CsTlAl2O4 [F-43m] by hybrid DFT (HSE06) → calculated minimum vertical gap between the valence and conduction bands 4.56 eV, calculated energy gap including spin-orbit interaction 4.08 eV, volumetric mass density 5.74 g/cm^3, decomposition energy ΔEd (compound minus competing phases) 32 meV per atom
Na2HgSnSe4 [I-4] by r2SCAN+rVV10 → calculated minimum vertical gap between the valence and conduction bands 1.45 eV
UCo2Sn [Fm-3m] by DFT (r2SCAN) → volumetric mass density 11.56 g/cm^3, cohesive energy per atom 4.67 eV per atom, total density of states (TDOS) at EF 1.196 per eV per atom
C15b LuMgNi4 by DFT (PBEsol) → volumetric mass density 8.99 g/cm^3, total density of states (TDOS) at EF 0.76 per eV per atom
NaAlVO4 [Cmc21] by DFT (PBEsol) → volume 9.4 Å³/atom
RbMnCrF6 [P42/mmc] by DFT (PBE) → calculated minimum vertical gap between the valence and conduction bands 1.76 eV
Rb2TlAlF6 [F-43m] by hybrid DFT (HSE06) → calculated minimum vertical gap between the valence and conduction bands 7.05 eV, volumetric mass density 4.79 g/cm^3, decomposition energy ΔEd (compound minus competing phases) 15 meV per atom
calcium strontium orthosilicate (SrCaSiO4) [Pnma] by DFT (r2SCAN) → volumetric mass density 3.58 g/cm^3, cohesive energy per atom 6.10 eV per atom [measured: SrCaSiO4 (α'L, Pna21): density 3.946 g/cm³ (X-ray density)]